{"compound": "In2Ga2SbAs3", "space_group": "No. 160", "method": "PET-OMat-S (machine-learned potential)", "compression modulus [GPa]": 49}
{"compound": "MgIn2SnN4", "space_group": "I-42m", "method": "HSE12s", "compression modulus [GPa]": 146}
{"compound": "hafnium orthosilicate (HfSiO4)", "space_group": "No. 11", "method": "GGA-PBEsol", "compression modulus [GPa]": 151}
{"compound": "rhombohedral beta-CuCNS", "method": "PET-OMAD-S (machine-learned potential)", "compression modulus [GPa]": 54}
{"compound": "Ta2Pb", "space_group": "No. 139", "method": "HSE", "compression modulus [GPa]": 165}
{"compound": "V3CN2", "space_group": "No. 71", "method": "GGA-PBEsol", "compression modulus [GPa]": 332}
{"compound": "Cu2SiS3", "space_group": "No. 44", "method": "PET-OMat-S (machine-learned potential)", "compression modulus [GPa]": 79}
{"compound": "RbScTe2", "space_group": "No. 166", "method": "PET-MAD-S 1.6 (machine-learned potential)", "compression modulus [GPa]": 32}
{"compound": "Y4Se3S", "space_group": "No. 221", "method": "DFT-LDA", "compression modulus [GPa]": 99}
{"compound": "Ta3Ru2In3", "space_group": "No. 189", "method": "PET-MAD-S 1.6 (machine-learned potential)", "compression modulus [GPa]": 156}
{"compound": "Zn2Si2Bi3Sb", "space_group": "No. 5", "method": "GGA-PBEsol", "compression modulus [GPa]": 48}
{"compound": "CdAlAsSe", "space_group": "R3m", "method": "PET-OMAD-S (machine-learned potential)", "compression modulus [GPa]": 59}